Simulation summary

Hg1 Mn3 S1 Te3 (C2, #5) | r2SCAN | formation energy from the elements: -0.56 eV atom⁻¹
Ge1 Si2 Sn1 (Cm, #8) | HSE06 | formation energy from the elements: 0.10 eV atom⁻¹